formula  symmetry  system  theory  remark  result
AlAs  F-43m  arsenic recoil atom, primary knock-on atom with 4 bonds to Al, directed along [0.32 -0.48 1], 26° from head-on with a bonded neighbor, aimed 1.1 Å wide of the Al atom 2.2 Å ahead, 144-atom system at 0 K  r2SCAN molecular dynamics  -  maximum PKA displacement at a recoil energy of 6.91 eV 1.31 Å; maximum PKA displacement at a recoil energy of 8.29 eV 1.50 Å; maximum PKA displacement at a recoil energy of 9.95 eV 1.74 Å; maximum PKA displacement at a recoil energy of 11.9 eV 2.15 Å; maximum PKA displacement at a recoil energy of 14.3 eV 3.01 Å; maximum PKA displacement at a recoil energy of 17.2 eV 3.62 Å
adatom-reconstructed clean Si(111)-2×2  -  reaction H2Se(g) → SeH* + H* (dissociative adsorption; SeH goes to the Si adatom and H to the Si rest atom) at an adatom and the nearest rest atom (bare Si and bare Si), 1.54 nm² simulation cell  r2SCAN+rVV10  this method missed its lab check on barriers; no saddle was found; the barrier from the intact adsorbed state is unknown  ΔE‡ (from the start of the path) 0.00 eV
bare (0001)-oriented titanium surface  -  Cl atom (bonded to 3 Ti of the surface) of the adsorbed product of the step MoCl5 → MoCl4* + Cl*, adsorbed at a surface density of 0.84 × 10¹⁴ per cm²  RPBE ΔSCF on r2SCAN+rVV10 geometries  its lab check passed, but had no case like this; the product may have lower forms  Cl 2p3/2 BE (vs. E_F, one-point calibration to experiment) 199.62 eV
coherent epitaxial film of Al0.25Ga0.75N on the (0001) surface of GaN  -  interstitial H (charge -1; 0.3 Å into the Al0.25Ga0.75N from the interface at the N face (000-1) of GaN; nearest its centre are H at 0.0 Å, Al at 1.8 Å and Ga at 1.8 Å) in a stack  PBEsol on HSE06 geometries  atoms' shifts narrowly missed their lab check; one small model of the interface; the alloy is an ordered stand-in  initial-state Al 2p binding energy shift due to the defect, for a single atom 1.8 Å from the defect centre -0.52 eV; defect-induced Ga 2p core-level binding energy shift (initial-state approximation, mean of 2 atoms at 1.8 Å from the defect centre) -0.66 eV; defect-induced Ga 2p core-level binding energy shift (initial-state approximation, mean of 2 atoms at 2.6 Å from the defect centre) -0.32 eV
parallel-stacked bilayer MoSi2N4 (AbBcBbA BcCaCcB)  -  biaxial strain ε = -4%, site order: bottom to top, uppercase = anion  r2SCAN+rVV10  not checked against measurements  energy of the valence band top at K measured from the vacuum level above -5.933 eV; contribution of layer 1 from the bottom to the valence band maximum 100 %; contribution of layer 2 from the bottom to the valence band maximum 0.00 %; CB edge position (K point) vs. top vacuum level -3.088 eV; layer-projected weight of the conduction band minimum (CBM) on layer 1 from the bottom 0.00 %; layer-projected weight of the conduction band minimum (CBM) on layer 2 from the bottom 100 %
silicon dangling bond back-bonded to three silicon atoms near the interface of Al2O3 with Si(001)  -  0.5 Å into the Si from interface 2, the lower (001) face of Si against Al2O3, total charge 0, reaction: Si-H → H in one of that atom's back bonds  r2SCAN + transition-state theory with a kT/h prefactor  one path at one site in one model; the same calculation in HSE06 missed its lab check  base-10 logarithm of the zero-point-corrected forward rate in s⁻¹ at 125 °C -6.8; base-10 logarithm of the zero-point-corrected forward rate in s⁻¹ at 400 °C 1.5; log10 of the reverse-reaction rate per second with zero-point vibrational energy correction, 125 °C 9.8; log10 of the reverse-reaction rate per second with zero-point vibrational energy correction, 400 °C 11.3
non-crystalline In–Ga–Zn oxide with [In]:[Ga]:[Zn] = 2:1:1  -  Zn atom (bonded to 4 O; 3.48 Å from the defect) at an O vacancy (charge +2; the missing O was bonded to 2 In, 1 Ga and 1 Zn; nearest metals In at 2.1 Å, Ga at 2.4 Å, In at 2.7 Å, Zn at 2.7 Å and In at 3.5 Å)  LAK on r2SCAN geometries  such values missed their lab check; a learned potential made the glass  ⁶⁷Zn NQCC (C_Q) -19.4 MHz
(0001)-oriented AlN with three-quarters of a monolayer of fluorine atoms, referenced to the topmost aluminum layer  -  surface Al atom (bonded to 3 N and F; 1.8 Å below the adsorbate-free surface's top heavy atom) beside intact adsorbed HNMe2, adsorbed at a surface density of 1.00 × 10¹⁴ per cm²  PBEsol ΔSCF on r2SCAN+rVV10 geometries  its lab check passed, but had no case like this; the slab has an unscreened polarization field; the slab's own field lowers the top's lines by roughly 0.55 eV against the substrate's; a bond of the surface opens  ΔBE(Al 2p3/2) vs. the substrate peak 0.78 eV
an N vacancy near the interface of Al2SiO5 on GaN(0001)  -  3.5 Å into the GaN from interface 2, the N face, (000-1), of GaN against Al2SiO5, at a site bonded to 4 Ga  HSE06  one site in one model; not converged with the cell's size; an unsure charge correction; this method missed its lab check; includes rebonding  configuration coordinate displacement ΔQ for the +3/+1 transition 9.0 amu^½ Å
a single W adatom on two layers of pseudomorphic Cu on W(110)  -  -  transition-state theory on r2SCAN+rVV10  not checked against measurements; a lower route may have been missed; the adatom is metastable, as it's lower once it enters or rearranges the surface; the adatom is partly embedded, or the surface buckles under it; probably depends on the cell's size; functionals disagree on its spin; the added element's arrangement is assumed; the prefactor is assumed, and may be tenfold off  single-path hopping rate in the most favourable direction at 25 °C 26000 s⁻¹; single-path hopping rate in the most favourable direction at 100 °C 1.6e+06 s⁻¹; single-path hopping rate in the most favourable direction at 250 °C 1.8e+08 s⁻¹; single-path hopping rate in the most favourable direction at 400 °C 2.7e+09 s⁻¹
bare (111)-oriented gold surface  -  ordered monolayer of the phosphonic acid C11H23O3P (R-PO(OH)2 → RPO3H* + ½ H2, R = undec-10-enyl), 4.58 molecules/nm², 1 per cell  BEEF-vdW on rev-vdW-DF2 geometries  not checked against measurements; without the herringbone reconstruction  grafting energy per molecule from the vapour onto the ungrafted surface (favourable when negative) -0.63 eV; work function Φ of the uncoated substrate 5.34 eV
Mo((CH3)3CN)2Cl2* -> Mo((CH3)3CN)Cl2* + (CH3)3CN* on Mo(110) with 11.4×10¹⁴ Si cm⁻² preadsorbed  -  periodic surface cell of 1.75 square nanometres  harmonic transition-state theory on optB88-vdW//rev-vdW-DF2  the same calculation in rev-vdW-DF2 missed its lab check on clean surfaces' barriers; the barrier may be too high, as the path starts above the reactants' lowest state; the surface itself rearranges; may be too fast, as any rise to the separated fragments isn't counted  log10 of the reaction probability per incident gas molecule at 300 °C 0.0
Ta/Ir(111) (single adatom, 1.5% biaxial compression)  -  -  transition-state theory on RPBE with r2SCAN+rVV10's prefactor  not checked against measurements  single-path hopping rate in the most favourable direction at 25 °C 2900 s⁻¹; single-path hopping rate in the most favourable direction at 100 °C 180000 s⁻¹; single-path hopping rate in the most favourable direction at 250 °C 2e+07 s⁻¹; single-path hopping rate in the most favourable direction at 400 °C 2.8e+08 s⁻¹
Zr(NMe2)4 adsorbed on aminated monoclinic HfO2(001), with 3.8 bridging NH2 and 3.8 bridging OH per nm²  -  0.95 intact molecules per nm²  r2SCAN+rVV10  partly dissociated, with a bond stretched by over 18%; the surface is metastable, as it has a lower form  E_def,surf 1.04 eV; E_def(adsorbate) 2.60 eV; interaction energy between the deformed adsorbate and the deformed surface -5.18 eV; nonlocal dispersion contribution to the adsorption energy -1.14 eV
InP  -  (Si(In)–Cd(In)) defect complex, charge 0, Cs symmetry, local vibrational mode: the 2nd highest of 8 found about its light atoms  RPBE at r2SCAN's lattice  further local modes may be missing  ω_harm (64-site cell, 1 k-point) 412 cm⁻¹
O vacancy near the interface of amorphous SiO2 on monolayer MoS2  -  within a-SiO2, 3.5 Å beyond interface 2, first shell of 2 Si  HISS  one site in one model; one charge is only metastable; includes a wider rearrangement of the stack; not converged with the cell's size; the same calculation in HSE06 missed its lab check  trap level E_t(+1/0) measured from E_V of the MoS2 monolayer -0.02 eV
diamond (C)  -  (Mg(C)–Al(C)) defect complex, most favourable atomic arrangement for each defect charge  HSE06  -  minimum principal component of the elastic dipole tensor, charge state -1, Fermi level at the valence band maximum (positive for expansion) 16.4 eV; intermediate principal component of the defect elastic dipole in charge state -1, Fermi energy at the valence-band maximum, positive for a defect that expands the host 64.4 eV; highest elastic dipole principal value for the defect with charge -1, Fermi level at the top of the valence band (expansion positive) 64.4 eV
O2 on GaN(10-10) (F on every top Ga, H on every top N, one each)  -  1.01 intact molecules per nm²  rev-vdW-DF2//r2SCAN+rVV10  not checked against measurements; at best metastable, as a reacted form is lower in r2SCAN+rVV10  E_ads (negative for stable adsorption) -0.14 eV
BAs (F-43m) with Si on 3.12% of the B sites (1.1×10²¹ cm⁻³)  -  periodic array of neutral dopants, at the undoped r2SCAN lattice, no spin-orbit coupling  LAK on r2SCAN geometries  the same calculation in HSE06 missed its lab check  theoretical doping-induced band gap change between the host-like band edges -0.072 eV
NH4⁺-assisted cleavage by F⁻ of the Si–Ge bond in a SiH3-GeH3 cluster representing SiGe in water  -  3 additional explicit water molecules, 1 M preassociated etchant, associative pathway  DLPNO-CCSD(T)/CBS//B3LYP-D4 plus ωB97M-V/SMD solvation  this method missed its lab check  ΔG of the product complex vs. separated reactants (25 °C) -13.3 kJ/mol
clean Ge(001)-(2×1) apart from the reaction site  -  reaction PHC(CH3)3* → PC(CH3)3* + H* (decomposition of an adsorbed fragment; the group's H moves to a surface Ge atom that is bonded to its site, and its P atom bonds to a surface Ge atom that is bonded to its site) at neighbouring atoms of two dimers in one row (Ge-PHC(CH3)3 and Ge-H), 2.56 nm² simulation cell  RPBE//r2SCAN+rVV10  not checked against measurements  reaction energy 0.36 eV; reaction energy for forming the product at the most favorable site found 0.31 eV
Si2CN4  Aea2  point defect Mo(Si)  HSE06  -  maximum stable charge state, q_max 2 e
zinc blende BAs  -  (H(i)–Si(As)) defect complex, net charge 0 e  r²SCAN  such values missed their lab check, which had only other elements; one k-point can split like atoms by about 0.3 eV  B 1s binding energy shift relative to defect-free bulk in the initial-state approximation (single atom 4.9 Å from the defect centre) 0.07 eV
loss of one H atom from adsorbed Pt(CH3) to the Pt(111) surface, leaving Pt(CH2)* and H*  -  -  harmonic transition-state theory on rev-vdW-DF2  this method missed its lab check on barriers; the barrier may be too low, as DFT didn't follow the whole path  decadic logarithm of the forward rate coefficient in s⁻¹ at 200 °C 4.7; decadic logarithm of the forward rate coefficient in s⁻¹ at 300 °C 6.0; decadic logarithm of the forward rate coefficient in s⁻¹ at 400 °C 6.9; log10(k_rev/s⁻¹) at 300 °C, per site at unit coverages 6.4